DFT results

At the r²SCAN level, TeO3 (tellurium(VI) oxide) in Pnma, no. 62 shows a nearest-neighbour bond length d(Te–O) of 1.91 Å. At the r²SCAN level, La4MnOSe6 in P6_3mc, no. 186 shows a nearest-neighbour bond length d(La–O) of 2.39 Å, a nearest-neighbour bond length d(Mn–Se) of 2.65 Å and a nearest-neighbour bond length d(La–Se) of 2.98 Å. According to r²SCAN, La2P3N7 in C2/c, no. 15 has a nearest-neighbour bond length d(P–N) of 1.58 Å and a nearest-neighbour bond length d(La–N) of 2.46 Å. According to r²SCAN+rVV10, laurionite-type barium hydroxide iodide has a nearest-neighbour bond length d(O–H) of 0.97 Å, a nearest-neighbour bond length d(Ba–O) of 2.61 Å and a nearest-neighbour bond length d(H–I) of 3.15 Å. At the r²SCAN level, LaY3O6 in C2, no. 5 shows a nearest-neighbour bond length d(Y–O) of 2.24 Å and a nearest-neighbour bond length d(La–O) of 2.34 Å. At the r²SCAN+rVV10 level, Y2TeSe2 in Immm, no. 71 shows a nearest-neighbour bond length d(Y–Se) of 2.83 Å and a nearest-neighbour bond length d(Y–Te) of 3.05 Å. According to r²SCAN+rVV10, BiTe2 in C2/m, no. 12 has a minimum Te–Te interatomic distance of 2.76 Å and a nearest-neighbour bond length d(Bi–Te) of 2.92 Å. According to r²SCAN, AgMnTeO6 in P-31c, no. 163 has a nearest-neighbour bond length d(Mn–O) of 1.89 Å, a nearest-neighbour bond length d(Te–O) of 1.93 Å and a nearest-neighbour bond length d(Ag–O) of 2.30 Å. According to r²SCAN, Sr4AlRuO8 in Cmmm, no. 65 has a nearest-neighbour bond length d(Al–O) of 1.91 Å, a nearest-neighbour bond length d(Ru–O) of 1.93 Å and a nearest-neighbour bond length d(Sr–O) of 2.47 Å. According to r²SCAN, MgTi2O2(PO4)2 in P2_1/c, no. 14 has a nearest-neighbour bond length d(P–O) of 1.53 Å, a nearest-neighbour bond length d(Ti–O) of 1.73 Å and a nearest-neighbour bond length d(Mg–O) of 2.05 Å. According to r²SCAN, YCuZrS4 in Imma, no. 74 has a nearest-neighbour bond length d(Cu–S) of 2.31 Å, a nearest-neighbour bond length d(Zr–S) of 2.56 Å and a nearest-neighbour bond length d(Y–S) of 2.70 Å. At the r²SCAN level, SrSeO3 (strontium selenite) in Pnma, no. 62 shows a nearest-neighbour bond length d(Se–O) of 1.70 Å and a nearest-neighbour bond length d(Sr–O) of 2.64 Å.